DFT results

| formula | system | theory | remark | result |
|---|---|---|---|---|
| reaction MoO(acac)2(OH)* + H* → MoO(acac)2* + H2O* on Mo(110) | acac: acetylacetonate | r2SCAN+rVV10//rev-vdW-DF2 | the same calculation in rev-vdW-DF2 missed its lab check; only an estimate, as no saddle converged | reaction barrier referenced to the separately adsorbed reactants 1.52 eV |
| reaction NH3* + O* → NH2* + OH* on Ru(10-15) precovered with 8.9 O per nm² | 1.35 nm² cell | r2SCAN+rVV10//rev-vdW-DF2 | the same calculation in rev-vdW-DF2 missed its lab check on clean surfaces' barriers; the layer rearranges into a higher form than its reference, and a lower one may exist; the search may have missed a lower arrangement of the layer | reaction barrier referenced to the separately adsorbed reactants 1.21 eV; ETS − E(separately adsorbed products) 1.04 eV; ΔETS relative to the clean surface (gas-phase reference for both) 1.30 eV |